Calculated properties

## single Pt impurity atom in fluorosilicate glass (FSG) (SiOF) with 7% F, net charge 0, mean of per-cell minimum-energy sites
PBEsol on r2SCAN geometries results
remark: not checked against measurements; the glass is a bond-switching model
solution energy relative to bulk Pt: 3.77 eV
solution energy relative to a free Pt atom: -2.64 eV